HSE06@PBE predicts that T2-MgAl2C2 (P-3m1) (+2.4% biaxial strain in the (0001) plane) has a calculated minimum direct band gap of 3.673 eV. PBE0 gives Hg₃SSeTe (#156) ((0001) biaxial strain, ε = -0.8%) (remark: doubtful: the k-mesh, or the interpolation on it, may be too coarse) a calculated minimum direct band gap of 0.675 eV.